{"formula": "(211) Ni2Sc6Ge surface", "sg": "#71", "case": "no spin", "xc": "DFT (r2SCAN)", "surface energy [J/m2]": 1.39}
{"formula": "(31-1) VTi2O4 surface", "sg": "#12", "xc": "r²SCAN+U", "surface energy [J/m2]": 1.08}
{"formula": "(0001) Cu4SrAs2 surface", "sg": "#166", "xc": "DFT-PBEsol", "surface energy [J/m2]": 1.04}
{"formula": "(100) Ag2GeS3 surface", "sg": "#36", "xc": "r²SCAN+rVV10", "surface energy [J/m2]": 0.30}
{"formula": "(102) Ga2Zn2Tb surface", "sg": "#139", "xc": "DFT (r2SCAN)", "surface energy [J/m2]": 1.28}
{"formula": "(10-12) Tc3Th5 surface", "sg": "#193", "xc": "DFT-PBEsol", "surface energy [J/m2]": 1.22}
{"formula": "(100) Ti3ScN4 surface", "sg": "#221", "xc": "r²SCAN+rVV10", "surface energy [J/m2]": 1.66}
{"formula": "(013) InAu3Ca3 surface", "sg": "#62", "xc": "DFT-PBEsol", "surface energy [J/m2]": 0.84}
{"formula": "Nb4NiGa", "sg": "P4/mcc", "case": "(221) surface, no spin", "xc": "DFT (r2SCAN)", "surface energy [J/m2]": 2.46}
{"formula": "(100) InTi surface", "sg": "#123", "xc": "DFT (r2SCAN)", "surface energy [J/m2]": 1.29}
{"formula": "(105) Rb4Cs2O surface", "sg": "#139", "xc": "DFT (r2SCAN)", "surface energy [J/m2]": 0.07}
{"formula": "(10-11) Y3SiN2 surface", "sg": "#194", "xc": "DFT (r2SCAN)", "surface energy [J/m2]": 1.30}